According to r²SCAN+rVV10, (Me3Si)2NH on the clean Al(111) surface (coverage 0.91 per nm², intact) (remark: this method missed its lab check) has an adsorption energy E_ads (negative = exothermic) of -0.53 eV.
According to optB88-vdW//rev-vdW-DF2, SiH₃CH₃ adsorbed on the Si-terminated (112) surface of tetragonal MoSi₂ precovered with Si at 16.9 nm⁻² (1.24 nm² cell) (remark: the same calculation in rev-vdW-DF2 missed its lab check on clean surfaces; the surface itself rearranges; the layer rearranges into a lower form than its reference; the layer has a lower arrangement that the search missed) has an E_ads (negative if bound) of -0.44 eV and a coverage-induced change in adsorption energy from the clean surface (positive if weaker) of -0.06 eV.
At the optB88-vdW//rev-vdW-DF2 level, SiH₃Cl on NiSi(111) (Ni/Si termination) precovered by 1,4-diisopropyl-1,4-diazabutadiene at 0.6 per nm² (1.54 nm² cell, iPr-dad: 1,4-diisopropyl-1,4-diazabutadiene) (remark: the same calculation in rev-vdW-DF2 missed its lab check on clean surfaces; an adsorbed state may be short-lived) shows an E_ads (negative if bound) of -0.46 eV.
According to rev-vdW-DF2//r²SCAN+rVV10, MoO₂Cl₂ adsorbed on GaN(0001) with 3/4 ML Cl (three Cl per four top Ga atoms) (coverage 0.95 per nm², intact) (remark: not checked against measurements; distant slab atoms move, so it may depend on the cell's size; the slab has an unscreened polarization field) has an adsorption energy E_ads (negative = exothermic) of -0.40 eV.